With PBEsol, we obtain for a Nb dopant on a W site (site 2 of 3) in ordered W0.75Mo0.25O3 [No. 75] (on 1 of 6 sublattice sites) a computed energy gap between occupied and unoccupied states of 0.000 eV.
With Stillinger-Weber (force field), we obtain for a two-dimensional structure of ordered W0.5Mo0.5Te1.5S0.5 a mixing enthalpy ΔH_mix with respect to WMoTe4 and WMoS4 in the same 2D structure of 73.53 meV atom⁻¹.
Experiment gives Ca3SiO5 (R3m) a formation enthalpy of -2929 kJ/mol (hatrurite, 298 K). With LDA, we obtain for rhombohedral Ca3SiO5 [No. 160] (remark: doubtful: it includes the strain energy of another functional's geometry) an E_form of -3.40 eV/atom.
With r2SCAN, we obtain for a Si dopant on an Al site in AlTaO4 [No. 65] (on 1 of 4 sublattice sites) a cell spin magnetic moment of 1 μ_B and a largest on-site spin moment of 0.347 μ_B.
Measurements on ZrO2 (monoclinic, P21/c) find a mean surface energy of 1.9 J/m² (surface enthalpy, derived from calorimetric data). Calculations on the (100) surface of ZrO2 [Pca21] (5.3 Å film) with SevenNet-l3i5+D3(BJ) (machine-learned potential) (remark: doubtful: the cells may differ in a second way, such as a distortion that only some of them made, so their differences needn't come from the stated change) yield an E_surf of 1.33 J m-2.
Calculations on a neutral Si vacancy (site 1 of 2) in HfSi5N8 [I-4] (28-atom cell) with HSE06@PBE (remark: doubtful) yield a computed width of the largest electronic gap close to E_F of 1.354 eV.
With r2SCAN+D3(BJ), we obtain for a Si dopant on a Ga site (site 1 of 6) in ordered In0.25Ga0.75Te [No. 156] (5.56% Si doping) a computed width of the largest electronic gap close to E_F of 0.391 eV and a computed energy gap between occupied and unoccupied states of 0.000 eV.
With PBEsol, we obtain for the (11-20) face of hexagonal La2O3 (5.9 Å thick) an ionisation energy of 3.74 eV.